Simulation summary

Crystal; System; Theory; Remark; Result
interstitial H near the interface of amorphous HfO2 on amorphous In3GaZn2O8; 6.2 Å into the amorphous HfO2 from interface 2, bonded to 1 O at charge +1, bonded to 3 Hf at charge -1; TASK; "one site in one model; a metastable level in HSE06; the H stays a proton, with its electrons on the stack's own atoms; a charge may be bound only by the small cell; the same calculation in HSE06 missed its lab check"; transition level above valence band of amorphous In3GaZn2O8 (0/-1) 1.05 eV
an O vacancy near the interface of amorphous Al2O3 on amorphous In3GaZn2O8; 0.6 Å into the amorphous In3GaZn2O8 from interface 2; HSE; "one site in one model; one charge is only metastable; the glass itself may hold the carrier; a lower structure may be missing; this method missed its lab check"; "transition level above valence band of amorphous In3GaZn2O8 (+2/+1) 2.98 eV; transition level above valence band of amorphous In3GaZn2O8 (+2/0) 2.63 eV"